With GGA-PBEsol, we obtain for the (110) surface of La3AgO6 [P2/m] (9.5 Å film) an E_vac − E_VBM of 5.44 eV.
Calculations on the (001) face of Ca4IrZn [C2/c] (slab thickness = 5.5 Å) with GAM yield a DOS near EF (about ±0.2 eV) of 0.821 states/eV per atom.
Calculations on A15 Nb3Te with AM05 yield a DOS near EF (about ±0.4 eV) of 0.510 states/eV per atom.
Calculations on Nb-site Na (Na_{Nb}) (5-fold site) in Ba2Nb5O9 [P4/mmm] (1/10 substitution) with r2SCAN+SOC yield a ΔE_sub of 0.95 eV.
Calculations on ZnN6 [P1] with r2SCAN+D3(BJ)-ATM yield a calculated max. energy gap near EF of 3.987 eV and a calculated E_LUMO − E_HOMO of 3.987 eV.
With HSE03+SOC, we obtain for vanadium-site Zr (Zr_{V}) in vanadium disilicide (VSi2) [P3_212] (1/9 substitution) a DOS near EF (about ±0.4 eV) of 0.324 states/eV per atom.
Calculations on a neutral Ba-site vacancy (V_{Ba}) (site 1 of 2) in Ba4MnTaO8 [Cmmm] (28-atom simulation cell, with respect to the elemental phases) with GGA-PBEsol (remark: doubtful: the cell isn't fully relaxed) yield a formation enthalpy of 4.94 eV.
Calculations on the (100) surface of CdHg4SSe4 [Imm2] (8.6 Å film) with HSE (remark: doubtful: it includes the strain energy of another functional's geometry) yield a surface energy γ of 0.18 J m-2.
Calculations on the (11-20) face of InSbSnS [R3m] (slab thickness = 9.5 Å) with optB86b-vdW yield an E_vac − E_CBM of 4.07 eV.
In experiments on bulk Sc2Se3 (Fddd), the band gap is 2.13 eV. With HSE03, we obtain for the (010) face of scandium(III) selenide (Sc2Se3) [P2_1/m] (slab thickness = 7.6 Å) a calculated band-gap energy of 2.23 eV.
Calculations on Te4Bi3AsCl4 [Cm] with rVV10 yield an electron effective mass m* of 0.26 mₑ.
With optPBE-vdW, we obtain for SrCu3Si2 [P6_3/mmc] (remark: doubtful: it includes the strain energy of another functional's geometry) an E_form of -0.19 eV per atom.